Computed values

formula  case  method  remark  direction-averaged optical permittivity
Sr-doped ferroelectric HfO2 (Pca21, 6.25% cation substitution, 3.12% of O sites vacant for charge compensation) with dopants filling adjacent (001) cation planes one after another  σ = 0, Hf30Sr2O62 supercell  r²SCAN  not checked against measurements  4.60
t-ZrO2:Ba (P42/nmc) with 3.12% Ba on the cation sublattice and 1.56% charge-compensating V_O on the O sublattice  epitaxially strained to the (111) plane of the polar phase at -3% biaxial strain, in its own lowest-energy orientation, single Zr31BaO63 SQS  DFT-LDA  not checked against measurements; the tetragonal cell is distorted, and is tetragonal only on average  5.37
tetragonal (P42/nmc) ZrO2 with Ge on 6.25% of the cation sites  clamped to the polar phase's (111) plane at -3% biaxial strain, in its own lowest orientation, one quasi-random Zr30Ge2O64 cell  GGA-PBEsol  not checked against measurements; the tetragonal cell is distorted, and is tetragonal only on average  5.42
tetragonal (P42/nmc) Hf0.5Zr0.5O2 with Gd on 12.5% of the cation sites, Ti on 6.25% of the cation sites and compensating vacancies on 3.12% of the O sites  stress-free, one quasi-random Hf13Zr13Gd4Ti2O62 cell  r2SCAN+rVV10  not checked against measurements; the tetragonal cell is distorted, and is tetragonal only on average  4.84
polar Pca2₁ ZrO2 with cation-site fractions of 3.12% Ca and 6.25% Ta  σ = 0, single SQS configuration, Zr29Ta2CaO64  HSE  not checked against measurements  4.68
t-ZrO2:Sc (P42/nmc) with 6.25% Sc on the cation sublattice and 1.56% charge-compensating V_O on the O sublattice  epitaxially strained to the (111) plane of the polar phase at +2% biaxial strain, in its own lowest-energy orientation, single Zr30Sc2O63 SQS  r2SCAN+rVV10  not checked against measurements; the tetragonal cell is distorted, and is tetragonal only on average  4.99
calcium and tungsten co-doped Hf0.5Zr0.5O2, monoclinic P21/c polymorph, 6.25% and 6.25% of cation sites respectively  σ = 0, single SQS configuration, Hf14Zr14Ca2W2O64  r2SCAN+rVV10  not checked against measurements  4.82
tetragonal P42/nmc Hf0.5Zr0.5O2 with Ce substituting 6.25% of the cations  epitaxially strained to the (111) plane of the polar phase at -1% biaxial strain, in its own lowest-energy orientation, single Hf15Zr15Ce2O64 SQS  r2SCAN+rVV10  not checked against measurements  5.07
ZrO2 (polar orthorhombic, Pca2_1) co-doped with La on 12.5% and Ti on 6.25% of cation sites, with charge-compensating vacancies on 3.12% of the O sublattice  σ = 0, single SQS configuration, Zr26La4Ti2O62  HSE  not checked against measurements; the polar phase is strongly distorted  4.63
polar orthorhombic HfO2 with Ti substituting for 9.38% of the cations  σ = 0, single SQS configuration, Hf29Ti3O64  GGA-PBEsol  not checked against measurements  5.36
(La, Ta)-codoped t-HfO2 (P42/nmc) with dopants on 6.25% and 6.25% of cation sites, respectively  σ = 0, single SQS configuration, Hf28La2Ta2O64  r²SCAN  not checked against measurements; the tetragonal cell is distorted, and is tetragonal only on average  4.74
monoclinic (P21/c) HfO2 with Al on 12.5% of the cation sites, Ti on 6.25% of the cation sites and compensating vacancies on 3.12% of the O sites  stress-free, one quasi-random Hf26Al4Ti2O62 cell  r2SCAN+rVV10  not checked against measurements  4.49